| compound | symmetry | method | result |
|---|---|---|---|
| In3TeCl7 | Cm, #8 | r2SCAN+rVV10 shifted to the HSE06 gap | threshold energy for direct absorption of 1 per micrometer 3.20 eV; calculated blueshift of the absorption onset from the bandgap 0.15 eV; threshold energy for direct absorption of 10 per micrometer 3.47 eV; α_direct at λ = 589 nm 0.00 per μm; ideal solar cell efficiency for a 0.5 μm thick absorber with direct absorption only 3.1 % |
| BaK2SbF | P4/mmm, #123 | r2SCAN+rVV10 | effective mass of holes in the a–b plane 0.23 m_e; m_h* along c 3.0 m_e |
| Ga6Fe6La | Immm, #71 | r2SCAN meta-GGA | density ρ 7.68 g/cm3 |
| Al3IrRhNiZr3 | P-6, #174 | r2SCAN meta-GGA | σ_abs/V for a small spherical nanoparticle in water at λ = 400–700 nm 13 μm²/μm³; σ_abs/V for a small spherical nanoparticle in water at λ = 700–1350 nm 4.1 μm²/μm³ |
| cubic CsHgCl3 | Pm-3m | r2SCAN+rVV10 | plasma frequency 0.53 eV; RMS Fermi velocity 2.92 ×10⁵ m/s; ρ·λ 662 ×10⁻¹⁶ Ω m² |
| Al2Ga8Ag | P4/mmm, #123 | r2SCAN meta-GGA | ρλ figure of merit along the worst transport axis 12.1 ×10⁻¹⁶ Ω m² |
| SnRhHf | P-62c, #190 | r2SCAN meta-GGA | g(E_F) 0.38 per eV per atom |
| Tb3PmLi4Te8 | R-3m, #166 | r2SCAN+rVV10 | cell volume per atom 29 A^3/atom |
| Zn2CuLa3 | P4/mmm, #123 | r2SCAN meta-GGA | plasma frequency 4.41 eV; RMS Fermi velocity 4.49 ×10⁵ m/s; ρ·λ 13.6 ×10⁻¹⁶ Ω m²; ħω_p,min 4.22 eV; highest plasma frequency ω_p in any direction 4.50 eV; product of resistivity and electron mean free path along the most favourable axis 13.3 ×10⁻¹⁶ Ω m² |
| As4S5 (tetraarsenic pentasulfide) | P21/m, #11 | r2SCAN+rVV10 | stiffness coefficient c11 21.9 GPa; stiffness coefficient c12 9.4 GPa; stiffness coefficient c13 10.6 GPa; stiffness coefficient c22 20.2 GPa; stiffness coefficient c23 11.1 GPa; stiffness coefficient c33 25.9 GPa |
| Ba4InIrO8 | Cmmm | r2SCAN meta-GGA | shortest Ir–O bond length 1.95 Å; shortest In–O bond length 2.11 Å; shortest Ba–O bond length 2.58 Å |
| IrAg2NaCl8 | P2/m, #10 | HSE06 hybrid DFT | calculated single-spin-channel band gap 3.61 eV |